Computed values

With OFR2, we obtain for V3TiSSe7 in Pm, monoclinic (with the lattice vectors of TiMo3SSe7) an electronic DOS in a window of about ±0.4 eV centered on the Fermi energy of 0.346 states/eV per atom, a spin polarization around the Fermi energy of 42.53 % and a largest atomic spin magnetic moment of 1.013 μB.

With DFT (r2SCAN), we obtain for SnAg4 in C2/m, monoclinic an E_f of 0.02 eV/atom.

Calculations on CdCuAgSiTe4 in I-4, tetragonal (+0.8% (001) biaxial strain) with PET-OMat-S (machine-learned potential) yield an average volume per atom of 30.6 Å^3/atom.

With BLYP, we obtain for TlHgRbCl6 in P312, trigonal a calculated band gap of 2.06 eV.

Calculations on LuBaTe2F in P4/mmm, tetragonal with PET-MAD-S 1.6 (machine-learned potential) yield an E_f of -2.54 eV/atom.

Calculations on Cr2ScSi2 in I4/mmm, tetragonal with DFT-PBEsol (remark: not the ground state; doubtful) yield a spin polarization around the Fermi energy of 41.41 %.

Calculations on CuAgCo4 in Amm2, orthorhombic with vdW-DF-C09 yield an electronic DOS in a window of about ±0.2 eV centered on the Fermi energy of 1.068 states/eV per atom, a spin polarization around the Fermi energy of -70.49 % and a largest atomic spin magnetic moment of 1.688 μB.

Calculations on SnCuPtSc in F-43m, cubic with DFT-PBEsol (remark: without LO-TO splitting) yield a highest Γ-point phonon frequency of 221 1/cm.

Calculations on Ag2Sr2PSb in P-6m2, hexagonal with DFT-PBEsol yield an average volume per atom of 25.1 Å^3/atom.

With G0W0+BSE, we obtain for Cl in Cmce, orthorhombic (pressure: 1.5 GPa) an exciton binding energy (lowest direct state) of 2.538 eV, a lowest bright exciton energy of 5.575 eV and a real part of the complex refractive index at 589 nm with excitonic effects of 1.801.

With rVV10, we obtain for C8H4N2 in P21/c a direction-averaged hole mass mh (harmonic mean) of 1.877 m_0.

Calculations on Pd3Pt4Fe in I4/mmm, tetragonal with DFT (LDA) yield a magnetization M of 0.00 μB per atom.